Computed values

## HgCoC4N4Se4 in I-4, No. 82, +1.6% biaxial strain in the (001) plane
PBEsol+DMFT results
calculated bandgap energy: 2.6 eV

## MnFe4Co15 in P4/mmm
PBEsol results
calculated bandgap energy: 0.0 eV